First-principles data

1. TiW (P21/m): LDA density of states within about 0.2 eV of the Fermi level 1.205 states/eV per atom, mean Fermi velocity 3.353 10⁵ m/s
2. orthorhombic W$_{3}$Mo$_{2}$Si$_{10}$ (Fmmm, #69), (001) face, 11.3 Å film: WC (remark: doubtful) density of states within about 0.2 eV of the Fermi level 0.427 states/eV per atom
3. rock-salt lutetium monosulfide (Fm$\bar{3}$m, #225): PBEsol density of states within about 0.2 eV of the Fermi level 0.407 states/eV per atom, mean Fermi velocity 9.478 10⁵ m/s
4. alpha-SnO (P4/nmm): PBE+D3(BJ) (remark: doubtful) density of states within about 0.2 eV of the Fermi level 0.035 states/eV per atom
5. B2 NiMn, (110) face, 12.2 Å film: WC density of states within about 0.2 eV of the Fermi level 0.607 states/eV per atom, spin polarisation near the Fermi level -33.36 %, largest spin moment on one atom 3.761 μB
6. orthorhombic TiTa (Cmmm, #65), (100) face, 6.5 Å film: PBEsol density of states within about 0.2 eV of the Fermi level 1.383 states/eV per atom
7. Au3In (Pmmn): PBE+D3(BJ) density of states within about 0.2 eV of the Fermi level 0.330 states/eV per atom
8. AlCu, slab model of the (11$\bar{2}$0) surface, about 8 Å thick: PBEsol density of states within about 0.2 eV of the Fermi level 0.365 states/eV per atom
9. rhombohedral TlPb (R$\bar{3}$m, #166), (11$\bar{2}$0) face, 10.3 Å film: AM05 density of states within about 0.2 eV of the Fermi level 0.407 states/eV per atom
10. Ti2CN (P-3m1), (10-10) surface, 7.8 Å film: AM05 density of states within about 0.2 eV of the Fermi level 0.635 states/eV per atom
11. orthorhombic TiVCo$_{2}$Si$_{2}$ (Pmn2$_{1}$, #31), (100) face, 7.2 Å film: r2SCAN density of states within about 0.2 eV of the Fermi level 0.945 states/eV per atom
12. hexagonal HfNbN$_{2}$ (P$\bar{6}$m2, #187): PBE density of states within about 0.2 eV of the Fermi level 0.350 states/eV per atom, mean Fermi velocity 4.511 10⁵ m/s